DFT results

At the r²SCAN+rVV10 level, Rb2CaEuSb2 (P-4m2) shows a phonon cut-off frequency ν_max of 186 1/cm, a frequency of the highest longitudinal optical (LO) mode at the Γ point of 186 1/cm, a phonon band center of 88 1/cm, a ΘD from the first moment of the phonon DOS of 169 K, a maximum phonon gap of 10 1/cm and a vibrational energy at 0 K of 16.4 meV/atom.
At the DFT (r2SCAN) level, BaLaAgO3 (P21/m, #11) shows a phonon cut-off frequency ν_max of 601 1/cm, a frequency of the highest longitudinal optical (LO) mode at the Γ point of 600 1/cm, a phonon band center of 220 1/cm, a ΘD from the first moment of the phonon DOS of 422 K, a maximum phonon gap of 22 1/cm and a vibrational energy at 0 K of 40.9 meV/atom.